First-principles data

crystal & system & theory & remark & result \\
\hline
acid hydrolysis of the Si–O bond in the SiO₂ cluster model SiF₃-OSi(OH)₂F by aqueous H₃O⁺ & with 3 extra explicit water molecules and 1 M etchant, via an associative route & LC-ωPBE-D3(BJ)/SMD//B3LYP-D4 & this method missed its lab check; probably too high, as the hydronium must stay beside the bond & Gibbs energy of the fourth transition state relative to the separated reactants (Si-O breaks, 25 °C) 72.4 kJ/mol; Gibbs energy of the product complex relative to the separated reactants (25 °C) 53.8 kJ/mol \\
Si-O bond breaking by HF₂⁻ (aqueous, SiO_xN_y cluster model SiF₃-OSi(NH₂)₃) & with 3 extra explicit water molecules and 1 M etchant, via an associative route & ωB97M-V/SMD//B3LYP-D4 & this method missed its lab check & Gibbs energy of the fourth transition state relative to the separated reactants (Si-O breaks, 25 °C) -21.8 kJ/mol; Gibbs energy of the fourth intermediate relative to the separated reactants (adduct, 25 °C) -39.9 kJ/mol; Gibbs energy of the fifth transition state relative to the separated reactants (Si-F forms, 25 °C) -26.4 kJ/mol; Gibbs energy of the fifth intermediate relative to the separated reactants (adduct, 25 °C) -74.5 kJ/mol; Gibbs energy of the sixth transition state relative to the separated reactants (4 H transfers, 25 °C) -21.7 kJ/mol; Gibbs energy of the sixth intermediate relative to the separated reactants (adduct, 25 °C) -43.7 kJ/mol \\
aqueous SiF₃-OSi(OH)₃ + F⁻ reaction (Si–O cleavage, SiO₂ cluster model) & with 3 extra explicit water molecules and 1 M etchant, via an associative route & ωB97M-V/C-PCM//B3LYP-D4 & this method missed its lab check & Gibbs energy of the fourth transition state relative to the separated reactants (Si-O breaks, 25 °C) -16.0 kJ/mol; Gibbs energy of the product complex relative to the separated reactants (25 °C) -32.7 kJ/mol \\
aqueous Si–N bond cleavage in Si(NHSiH₃)₂F-NHSiH₃ (Si3N4 cluster model) by H2O with the assistance of H₂SO₄ & extra explicit H2O: 3, etchant: 1 mol/L, preassociated, mechanism: associative & PBE0-D3(BJ)/SMD//B3LYP-D4 & this method missed its lab check & Gibbs energy of the fourth transition state relative to the separated reactants (2 H transfers, 25 °C) 29.7 kJ/mol; Gibbs energy of the fourth intermediate relative to the separated reactants (adduct, 25 °C) 13.9 kJ/mol; Gibbs energy of the fifth intermediate relative to the separated reactants (adduct, 25 °C) 5.5 kJ/mol; Gibbs energy of the fifth transition state relative to the separated reactants (Si-O breaks, 25 °C) 30.3 kJ/mol; Gibbs energy of the sixth intermediate relative to the separated reactants (adduct, 25 °C) 9.2 kJ/mol; Gibbs energy of the seventh intermediate relative to the separated reactants (adduct, 25 °C) -3.6 kJ/mol \\
the aqueous oxidation of the Ge-Te bond of GeH2(OH)-TeGeH3 (a cluster model of GeTe) by H2O2 & 3 further explicit waters, etchant at 1 mol/L, multistep oxidation & r²SCAN-D4/SMD//B3LYP-D4 & this method missed its lab check & Gibbs energy of the fourth transition state relative to the separated reactants (2 H transfers, 25 °C) -148.3 kJ/mol; Gibbs energy of the fourth intermediate relative to the separated reactants (with the bond whole after the oxidant has split, 25 °C) -160.6 kJ/mol; Gibbs energy of the fifth transition state relative to the separated reactants (Ge-O forms, Ge-Te breaks and Te-O breaks, 25 °C) -133.8 kJ/mol; Gibbs energy of the product complex relative to the separated reactants (25 °C) -216.9 kJ/mol \\
the aqueous cleavage of the Si-N bond of SiF3-N(SiH3)2 (a cluster model of silicon nitride) by HF2⁻ with NH4⁺ & 3 further explicit waters, etchant at 1 mol/L, its parts already together, associative path & LC-ωPBE-D3(BJ)/SMD//B3LYP-D4 & this method missed its lab check & Gibbs energy of the fourth transition state relative to the separated reactants (Si-N breaks, 25 °C) -40.2 kJ/mol; Gibbs energy of the product complex relative to the separated reactants (25 °C) -63.3 kJ/mol \\
acid-hydrolytic rupture of the Si–N linkage of Si(NH₂)₂F-NH₂ (a molecular model of silicon nitride) by H₃O⁺ in aqueous media & with 3 extra explicit water molecules and 1 M etchant, via an associative route & DLPNO-CCSD(T)/CBS//B3LYP-D4 plus ωB97M-V/SMD solvation & this method missed its lab check; the vibrations don't confirm a saddle & Gibbs energy of the fourth transition state relative to the separated reactants (Si-O forms, 25 °C) -40.3 kJ/mol \\
aqueous cleavage of the Si-N bond of Si(NH2)2(OH)-NHSiH3 (a cluster model of silicon nitride) by acetic acid & with 3 extra explicit water molecules and 1 M etchant, via an associative route & ωB97M-V/SMD//B3LYP-D4 & this method missed its lab check & Gibbs energy of the fourth transition state relative to the separated reactants (Si-O forms, 25 °C) 3.9 kJ/mol; Gibbs energy of the fourth intermediate relative to the separated reactants (adduct, 25 °C) -24.9 kJ/mol; Gibbs energy of the fifth transition state relative to the separated reactants (H transfer, 25 °C) 15.1 kJ/mol; Gibbs energy of the fifth intermediate relative to the separated reactants (adduct, 25 °C) 11.5 kJ/mol; Gibbs energy of the sixth transition state relative to the separated reactants (H transfer, 25 °C) 18.2 kJ/mol; Gibbs energy of the sixth intermediate relative to the separated reactants (adduct, 25 °C) 7.3 kJ/mol \\
Si nitride Si-N bond cleavage by HF + H₃O⁺ (Si(OH)₃-NHSiF₃ cluster, water as solvent) & extra explicit H2O: 3, etchant: 1 mol/L, preassociated, mechanism: associative & PBE0-D3(BJ)/SMD//B3LYP-D4 & this method missed its lab check & Gibbs energy of the fourth transition state relative to the separated reactants (Si-N breaks and H transfer, 25 °C) 27.9 kJ/mol; Gibbs energy of the product complex relative to the separated reactants (25 °C) -27.8 kJ/mol \\
the aqueous cleavage of the Si-N bond of Si(NH2)3-NHSi(OH)3 (a cluster model of silicon nitride) by acid hydrolysis with H3O⁺ & 3 further explicit waters, etchant at 1 mol/L, associative path & ωB97M-V/C-PCM//B3LYP-D4 & this method missed its lab check & Gibbs energy of the fourth transition state relative to the separated reactants (3 H transfers, 25 °C) -3.9 kJ/mol; Gibbs energy of the fourth intermediate relative to the separated reactants (adduct, 25 °C) -50.0 kJ/mol; Gibbs energy of the fifth transition state relative to the separated reactants (H transfer, 25 °C) -46.8 kJ/mol; Gibbs energy of the fifth intermediate relative to the separated reactants (adduct, 25 °C) -52.5 kJ/mol; Gibbs energy of the sixth transition state relative to the separated reactants (Si-N breaks, 25 °C) -37.9 kJ/mol; Gibbs energy of the product complex relative to the separated reactants (25 °C) -140.8 kJ/mol \\
Si nitride Si-N bond cleavage by HF + H₃O⁺ (Si(NH₂)₂(OH)-N(SiH₃)₂ cluster, water as solvent) & extra explicit H2O: 3, etchant: 1 mol/L, preassociated, mechanism: associative & LC-ωPBE-D3(BJ)/SMD//B3LYP-D4 & this method missed its lab check; in ωB97M-V/SMD it lies below a neighboring minimum, so is no barrier from that side & Gibbs energy of the fourth transition state relative to the separated reactants (H transfer, 25 °C) -93.2 kJ/mol \\
the aqueous oxidation of the Ge-Si bond of Ge(OH)3-SiH3 (a cluster model of SiGe) by H2O2 & 3 further explicit waters, etchant at 1 mol/L, multistep oxidation & r²SCAN-D4/SMD//B3LYP-D4 & this method missed its lab check; in ωB97M-V/SMD it lies below a neighboring minimum, so is no barrier from that side & Gibbs energy of the fourth transition state relative to the separated reactants (Si-O breaks and H transfer, 25 °C) 18.1 kJ/mol \\
aqueous reaction Si(NHSiH₃)₂(NH₂)-NHSiH₃ + HF₂⁻ (Si–N scission, SiN_x cluster model) & with 3 extra explicit water molecules and 1 M etchant, via an associative route & PBE0-D3(BJ)/SMD//B3LYP-D4 & this method missed its lab check & Gibbs energy of the fourth transition state relative to the separated reactants (Si-N breaks, 25 °C) 23.2 kJ/mol; Gibbs energy of the product complex relative to the separated reactants (25 °C) -29.3 kJ/mol \\
the aqueous cleavage of the Si-N bond of SiF3-NHSiH3 (a cluster model of silicon nitride) by HF with HCl & 3 further explicit waters, etchant at 1 mol/L, its parts already together, associative path & PBE0-D3(BJ)/SMD//B3LYP-D4 & this method missed its lab check & Gibbs energy of the fourth transition state relative to the separated reactants (Si-N breaks and H transfer, 25 °C) 22.9 kJ/mol; Gibbs energy of the product complex relative to the separated reactants (25 °C) -54.4 kJ/mol \\
the aqueous oxidation of the Si-Si bond of Si(SiH3)2F-SiH3 (a cluster model of silicon) by HO2⁻ & 3 further explicit waters, etchant at 1 mol/L, multistep oxidation & DLPNO-CCSD(T)/CBS//B3LYP-D4 plus ωB97M-V/SMD solvation & this method missed its lab check & Gibbs energy of the fourth transition state relative to the separated reactants (Si-O forms, Si-Si breaks, O-O breaks and H transfer, 25 °C) -8.4 kJ/mol; Gibbs energy of the product complex relative to the separated reactants (25 °C) -540.3 kJ/mol \\
aqueous cleavage of the Zn-O bond of Zn(OH)(H2O)2-OGa(OH)2(H2O) (a cluster model of an oxide of In, Ga, Zn or Sn, such as IGZO or ITO) by oxalic acid & 1 M etchant, 3 more waters treated explicitly, bond from the metal to the incoming group forms first & ωB97M-V/C-PCM//B3LYP-D4 & this method missed its lab check; includes the metal's uptake of water; the metal may hold too few waters; forms with a further bridge, which can be much lower, were left out & Gibbs energy of the fourth transition state relative to the separated reactants (Zn-O breaks, 25 °C) -42.4 kJ/mol; Gibbs energy of the product complex relative to the separated reactants (25 °C) -65.3 kJ/mol \\
F⁻-induced Si–N bond scission in Si(NH₂)F₂-N(SiH₃)₂ (a cluster representing silicon nitride) in water & with 3 extra explicit water molecules and 1 M etchant, via an associative route & r²SCAN-D4/SMD//B3LYP-D4 & this method missed its lab check & Gibbs energy of the fourth transition state relative to the separated reactants (Si-N breaks and H transfer, 25 °C) 17.9 kJ/mol; Gibbs energy of the product complex relative to the separated reactants (25 °C) -38.5 kJ/mol \\
H₃PO₄-mediated Si–O bond scission in the SiO₂ model cluster SiF₃-OSi(OH)₂F in water & with 3 extra explicit water molecules and 1 M etchant, via an associative route & r²SCAN-D4/SMD//B3LYP-D4 & this method missed its lab check & Gibbs energy of the fourth transition state relative to the separated reactants (Si-O breaks and H transfer, 25 °C) 28.7 kJ/mol; Gibbs energy of the product complex relative to the separated reactants (25 °C) 17.4 kJ/mol \\
Si–O bond scission in aqueous SiF₃-OSiH₃, a molecular model of SiO₂, by H2O with the aid of H₂SO₄ & extra explicit H2O: 3, etchant: 1 mol/L, preassociated, mechanism: associative & LC-ωPBE-D3(BJ)/SMD//B3LYP-D4 & this method missed its lab check; no saddle was found, so a constrained structure stands in for it & Gibbs energy of the fourth transition state relative to the separated reactants (Si-O breaks, 25 °C) 47.0 kJ/mol \\
aqueous-phase scission of the silicon–germanium bond in SiH₂(GeH₃)-GeH₃ (a molecular model for SiGe) by the HF₂⁻ ion & with 3 extra explicit water molecules and 1 M etchant, via an associative route & LC-ωPBE-D3(BJ)/SMD//B3LYP-D4 & this method missed its lab check & Gibbs energy of the fourth transition state relative to the separated reactants (2 H transfers, 25 °C) 96.7 kJ/mol; Gibbs energy of the product complex relative to the separated reactants (25 °C) -37.7 kJ/mol \\
Ta–O bond-breaking reaction of the Ta₂O₅ model cluster TaO(OH)₂-OTaO(OH)₂ with HO₂⁻ (O–O bond retained) in water & 1 M etchant, 3 more waters treated explicitly, bond from the metal to the incoming group forms first & r²SCAN-D4/SMD//B3LYP-D4 & this method missed its lab check; no saddle was found, so a constrained structure stands in for it; in ωB97M-V/SMD it lies below a neighboring minimum, so is no barrier from that side; includes the metal's uptake of water; the metal may hold too few waters; forms with a further bridge, which can be much lower, were left out & Gibbs energy of the fourth transition state relative to the separated reactants (Ta-O breaks, 25 °C) -100.3 kJ/mol \\
the aqueous cleavage of the Si-N bond of Si(NH2)3-N(SiH3)2 (a cluster model of silicon nitride) by acid hydrolysis with H3O⁺ & 3 further explicit waters, etchant at 1 mol/L, associative path & ωB97M-V/C-PCM//B3LYP-D4 & this method missed its lab check; in ωB97M-V/SMD it lies below a neighboring minimum, so is no barrier from that side & Gibbs energy of the fourth transition state relative to the separated reactants (H transfer, 25 °C) -20.7 kJ/mol \\
aqueous reaction Si(NH₂)(OH)₂-N(SiH₃)₂ + OH⁻ (Si–N scission, SiN_x cluster model) & with 3 extra explicit water molecules and 1 M etchant, via an associative route & ωB97M-V/SMD//B3LYP-D4 & this method missed its lab check & Gibbs energy of the fourth transition state relative to the separated reactants (Si-N breaks, 25 °C) 45.0 kJ/mol; Gibbs energy of the product complex relative to the separated reactants (25 °C) -23.6 kJ/mol \\
OH⁻-induced Si–N bond scission at the Si(NH₂)₂-NH unit of the silicon nitride model ring Si(NH₂)₂NH(SiH₂NH)₂ in water & with 3 extra explicit water molecules and 1 M etchant, via an associative route & r²SCAN-D4/SMD//B3LYP-D4 & this method missed its lab check & Gibbs energy of the fourth transition state relative to the separated reactants (Si-N breaks and 2 H transfers, 25 °C) 54.5 kJ/mol; Gibbs energy of the product complex relative to the separated reactants (25 °C) -35.6 kJ/mol \\